Crystal & Symmetry & Case & Theory & Density of states N(E) averaged over approximately E$_F$ ± 0.4 eV [states/eV per atom] \\
\hline
monoclinic Sr-Li-Mg-In compound Sr$_6$LiMgIn$_4$ & C2/m & uniaxial strain ε = -1% along [100] & HISS & 0.591 \\